Calculated properties

[DFT-PBE] NiCr₂Mn₂Ge₄ (Cmce, No. 64): E_f = 0.12 eV per atom